[PBE+D3(BJ)] In2GaSe4, sheet, two layers, turned 180°, Se over In: calculated energy band gap = 0.00 eV
[PBE0@PBE] ordered In₀.₅Ga₀.₅Se, free-standing 2D crystal, two layers, turned 180°, Se over In: calculated energy band gap = 2.33 eV